First-principles data

[DFT-r2SCAN] Nb₂PdAl₃(213̄0) slab [P6₃/mmc]: work function = 4.28 eV
[r2SCAN+rVV10] Hf₃Bi₂Sb(041) slab [Cmcm]: work function = 4.16 eV
[DFT-r2SCAN] Y₂ThIr(021) slab [Pnma]: work function = 3.28 eV
[DFT-r2SCAN] PbPtTe(100) slab [P2₁3]: work function = 4.45 eV
[DFT-PBEsol] Fe5Pd7 [P4/mmm], (111) surface: work function = 4.57 eV
[DFT-r2SCAN] AcAu₂Cd₄(100) slab [I4/mmm]: work function = 3.09 eV
[DFT-PBEsol] La3Si [P42/n], (001) surface: work function = 2.94 eV
[r2SCAN+rVV10] MnVTe₃(102̄) slab [P2₁/m]: work function = 5.19 eV
[DFT-r2SCAN] NaAu₂Si(101) slab [Pnma]: work function = 3.50 eV
[DFT-r2SCAN] Mg3RhIn [Cmcm], (130) surface: work function = 3.83 eV
[DFT-PBEsol] Pd₁₃Al₂(113) slab [P1̄]: work function = 5.19 eV
[DFT-r2SCAN] Ni₁₃Ga₉(201̄) slab [C2/m], non-spin-polarized: work function = 4.15 eV
[r2SCAN+rVV10] Sr₃Rh₂Sb₂(210) slab [Pbcm]: work function = 2.89 eV
[r2SCAN+rVV10] La₄AgTe₃(121) slab [P2/c]: work function = 3.01 eV
[DFT-r2SCAN] Ti₄Cd₂O(001) slab [C2/m]: work function = 4.06 eV
[DFT-r2SCAN] Sc₂Mn₃Ir(010) slab [C2/m]: work function = 3.91 eV